Calculated properties

rearranged, fluorinated (10-10) surface of wurtzite ZnO with fluorine on it, after adsorbing 6.0 molecules of HF per square nanometer, 1.34 nm² surface cell
functional: r2SCAN+rVV10
remark: a rebuilt layer, which a real surface needn't reach; from a provisional projection
average ICOHP of intact back bonds to F and O before modification, for surface Zn that bonds to 1 added F: -1.93 eV
⟨ICOHP⟩ after modification (intact back bonds to F and O, surface Zn with 1 added F): -1.72 eV